Computed values

Q: What does MACE-MPA-0 (machine-learned potential) give for TiNi$_2$Si$_2$ (titanium nickel silicide) in I4/mmm, no. 139?
A: The ΔE$_f$ is -0.67 eV per atom.

Task: estimate the r2SCAN+rVV10 result for TaNbSe2S2 in Pm (2 + 2 superlattice).
Answer: electronic density of states near the Fermi level (within about 0.4 eV) 0.481 states/eV per atom